Simulation summary

AuCoO2 (space group #166) by r²SCAN+U → band gap pressure coefficient -2.4 meV/GPa, theoretical hydrostatic deformation potential of the gap (dE_g/dlnV) 0.50 eV, theoretical volume deformation potential of the minimum direct band gap -0.92 eV, bulk modulus −V(∂P/∂V) 209 GPa
SnMgO3 (space group #140) by r2SCAN meta-GGA → band gap pressure coefficient 35.2 meV/GPa, theoretical hydrostatic deformation potential of the gap (dE_g/dlnV) -6.10 eV, bulk modulus −V(∂P/∂V) 173 GPa
ilmenite-type TlSbO3 (space group R-3) by r²SCAN+rVV10 → band gap pressure coefficient -184 meV/GPa, theoretical hydrostatic deformation potential of the gap (dE_g/dlnV) 4.74 eV, theoretical volume deformation potential of the minimum direct band gap -0.71 eV, bulk modulus −V(∂P/∂V) 25.8 GPa
K3SiS3 (space group #12) by r²SCAN+rVV10 → band gap pressure coefficient 136 meV/GPa, theoretical hydrostatic deformation potential of the gap (dE_g/dlnV) -3.52 eV, theoretical volume deformation potential of the minimum direct band gap -2.95 eV, bulk modulus −V(∂P/∂V) 26.0 GPa
ordered Cd0.5Zn0.5Te0.5Se0.5 (space group #9) by r²SCAN+rVV10 → band gap pressure coefficient 64.2 meV/GPa, theoretical hydrostatic deformation potential of the gap (dE_g/dlnV) -3.43 eV, theoretical volume deformation potential of the minimum direct band gap -3.43 eV, bulk modulus −V(∂P/∂V) 53.4 GPa
BaSr2F7 (space group C2/m) by r2SCAN meta-GGA → band gap pressure coefficient 48.3 meV/GPa, theoretical hydrostatic deformation potential of the gap (dE_g/dlnV) -2.87 eV, theoretical volume deformation potential of the minimum direct band gap -2.92 eV, relative change in magnetic moment per unit volumetric strain, (dM/M)/(dV/V) 0.03, bulk modulus −V(∂P/∂V) 59.4 GPa
C7H3CdNO4 (space group P21/c) by r²SCAN+rVV10 → band gap pressure coefficient -86.5 meV/GPa, theoretical hydrostatic deformation potential of the gap (dE_g/dlnV) 1.90 eV, theoretical volume deformation potential of the minimum direct band gap 1.61 eV, bulk modulus −V(∂P/∂V) 22.0 GPa
double perovskite CdSr2TeO6 by r2SCAN meta-GGA → band gap pressure coefficient 58.0 meV/GPa, theoretical hydrostatic deformation potential of the gap (dE_g/dlnV) -7.47 eV, theoretical volume deformation potential of the minimum direct band gap -6.78 eV, bulk modulus −V(∂P/∂V) 129 GPa